First-principles data

At the DFT (PBEsol) level, a (111)-oriented surface of cuprite Cu2O (4.9 Å film) shows an electron affinity χ of 4.44 eV. Measurements on Cu2O (cuprite, Pn-3m) find an electron affinity of 3.1 eV (300 K, approximate value).
According to HSEsol, a (11-20)-oriented surface of InGaAsSb (R3m) (8.8 Å film) has an electron affinity χ of 3.83 eV.
According to r2SCAN+D3(BJ), an isolated sheet of MoSTe (R3m) (1 layer) (remark: doubtful) has an electron affinity χ of 4.94 eV.
At the SCAN level, a (001)-oriented surface of NaCl (5.6 Å film) shows an electron affinity χ of 1.25 eV. Measurements on NaCl (Fm-3m) find an electron affinity of 0.5 eV.
According to DFT (PBEsol), a (001)-oriented surface of rock-salt PbSe (15.3 Å film) has an electron affinity χ of 3.86 eV. In the lab, PbSe (Fm-3m) shows an electron affinity of 4.2 eV.
At the HSE06@PBE level, an isolated sheet of WMoS4 (Pm) (1 layer) shows an electron affinity χ of 3.62 eV.
At the hybrid DFT (HSE06) level, a (010)-oriented surface of Ga2AlAsSb2 (Imm2) (6.4 Å film) shows an electron affinity χ of 4.63 eV.
At the HSE06@PBE level, the (001) surface of HfO2 (Pbca) (5.0 Å film) shows an electron affinity χ of 3.56 eV. In the lab, HfO2 (phase not stated) shows an electron affinity of 2.5 eV.
At the HSE06@PBE level, a neutral Se-on-Te antisite defect (Se_Te) in a sheet of Al2TeSe (36-atom cell) (remark: doubtful) shows an electron affinity χ of 3.27 eV.
According to DFT (PBE), a (0001)-oriented surface of Li3Bi (P6_3/mmc) (4.3 Å film) has an electron affinity χ of 2.06 eV.
According to revPBE, a (110)-oriented surface of Ca3BN3 (P4/mmm) (12.6 Å film) has an electron affinity χ of 1.21 eV.
According to DFT (PBEsol), the (110) surface of chalcopyrite CuInS2 (I-42d) (5.8 Å film) has an electron affinity χ of 4.34 eV. As measured, CuInS2 (chalcopyrite, I-42d) has an electron affinity of 4.04 eV.